Formula & Space group & Method & Result \\
\hline
La$_6$PtTe$_2$ & P$\bar{6}$2m & r2SCAN+rVV10 & electrons per atom (filled shells, Te 5s) 1.6; band centre from the Fermi level (filled shells, Te 5s) -12.09 eV; electrons per atom (filled shells, Te 5p) 4.2; band centre from the Fermi level (filled shells, Te 5p) -3.97 eV \\
ScTi$_4$S$_8$ & R$\bar{3}$m & DFT (r2SCAN) & electrons per atom (filled shells, Sc 3d) 1.8; electrons per atom (filled shells, Ti 3d) 2.7; band centre from the Fermi level (filled shells, Ti 3d) -3.47 eV; electrons per atom (filled shells, S 3p) 4.6; band centre from the Fermi level (filled shells, S 3p) -4.00 eV \\
C$_{13}$H$_{11}$N$_3$O$_5$ & P2$_1$ & r2SCAN+rVV10 & electrons per atom (filled shells, N 2p) 2.8; band centre from the valence band top (filled shells, N 2p) -5.56 eV \\
BiAsN & Cm & r2SCAN+rVV10 & electrons per atom (filled shells, As 4p) 3.2; band centre from the valence band top (filled shells, As 4p) -2.83 eV; electrons per atom (filled shells, N 2p) 3.0; band centre from the valence band top (filled shells, N 2p) -8.28 eV \\
Y$_2$Co$_{12}$Si$_7$ & P$\bar{6}$ & DFT (r2SCAN) & electrons per atom (filled shells, Y 4d) 2.3; band centre from the Fermi level (filled shells, Y 4d) -3.05 eV; electrons per atom (filled shells, Co 3d) 8.0; band centre from the Fermi level (filled shells, Co 3d) -1.97 eV; electrons per atom (filled shells, Si 3p) 3.0; band centre from the Fermi level (filled shells, Si 3p) -4.01 eV \\
MgZrRhZn & F-43m & DFT (r2SCAN) & electrons per atom (filled shells, Zr 4d) 3.5; band centre from the Fermi level (filled shells, Zr 4d) -2.10 eV; electrons per atom (filled shells, Rh 4d) 8.5; band centre from the Fermi level (filled shells, Rh 4d) -2.49 eV; electrons per atom (filled shells, Zn 3d) 9.9; band centre from the Fermi level (filled shells, Zn 3d) -7.42 eV \\
FrAmTe2 & R-3m & r2SCAN+rVV10 & electrons per atom (filled shells, Am 6d) 1.9; electrons per atom (filled shells, Am 5f) 6.5; band centre from the Fermi level (filled shells, Am 5f) -0.70 eV; electrons per atom (filled shells, Te 5s) 1.7; band centre from the Fermi level (filled shells, Te 5s) -10.25 eV; electrons per atom (filled shells, Te 5p) 4.6 \\
Y$_2$ScPd$_5$Al$_2$ & P4/mbm & DFT (r2SCAN) & electrons per atom (filled shells, Al 3p) 2.2; band centre from the Fermi level (filled shells, Al 3p) -3.40 eV \\
AcScGeO$_5$ & C2/c & DFT (r2SCAN) & electrons per atom (filled shells, Sc 3d) 1.2; band centre from the valence band top (filled shells, Sc 3d) -2.13 eV; electrons per atom (filled shells, Ac 6d) 1.0; band centre from the valence band top (filled shells, Ac 6d) -2.51 eV; electrons per atom (filled shells, Ac 5f) 0.4; band centre from the valence band top (filled shells, Ac 5f) -1.96 eV \\
Zr$_3$Zn$_5$ & Amm2 & DFT (r2SCAN) & electrons per atom (filled shells, Zr 4d) 3.6; band centre from the Fermi level (filled shells, Zr 4d) -1.67 eV; electrons per atom (filled shells, Zn 3d) 9.9; band centre from the Fermi level (filled shells, Zn 3d) -7.35 eV \\
iron tetraphosphide & C2/c & DFT (r2SCAN) & electrons per atom (filled shells, Fe 3d) 7.1; band centre from the valence band top (filled shells, Fe 3d) -1.67 eV; electrons per atom (filled shells, P 3p) 3.4; band centre from the valence band top (filled shells, P 3p) -4.65 eV \\
Y$_2$HfCu$_4$Ge$_4$ & Immm & DFT (r2SCAN) & electrons per atom (filled shells, Y 4d) 2.3; band centre from the Fermi level (filled shells, Y 4d) -3.10 eV; electrons per atom (filled shells, Hf 5d) 3.0; band centre from the Fermi level (filled shells, Hf 5d) -2.65 eV; electrons per atom (filled shells, Cu 3d) 9.7; band centre from the Fermi level (filled shells, Cu 3d) -3.66 eV \\
MoNi$_2$Pd & P4/mmm & DFT (r2SCAN) & electrons per atom (filled shells, Mo 4d) 5.3; band centre from the Fermi level (filled shells, Mo 4d) -3.02 eV; electrons per atom (filled shells, Ni 3d) 8.8; band centre from the Fermi level (filled shells, Ni 3d) -1.83 eV; electrons per atom (filled shells, Pd 4d) 9.3; band centre from the Fermi level (filled shells, Pd 4d) -3.02 eV \\
KNbOBr$_2$Cl$_2$ & C2 & r2SCAN+rVV10 & electrons per atom (filled shells, Br 4p) 5.4; band centre from the valence band top (filled shells, Br 4p) -1.15 eV; electrons per atom (filled shells, Cl 3p) 5.4; band centre from the valence band top (filled shells, Cl 3p) -1.83 eV \\
BaPdAgSb2 & I-4m2 & r2SCAN+rVV10 & electrons per atom (filled shells, Ba 5p) 6.0; band centre from the Fermi level (filled shells, Ba 5p) -13.74 eV; electrons per atom (filled shells, Pd 4d) 9.5; band centre from the Fermi level (filled shells, Pd 4d) -2.83 eV; electrons per atom (filled shells, Ag 4d) 9.8; band centre from the Fermi level (filled shells, Ag 4d) -5.31 eV \\
Ti$_8$AlGe$_2$ & C2/m & DFT (r2SCAN) & electrons per atom (filled shells, Ti 3d) 2.9; band centre from the Fermi level (filled shells, Ti 3d) -1.34 eV; electrons per atom (filled shells, Al 3p) 2.7; band centre from the Fermi level (filled shells, Al 3p) -2.27 eV; electrons per atom (filled shells, Ge 4s) 1.4; band centre from the Fermi level (filled shells, Ge 4s) -9.27 eV \\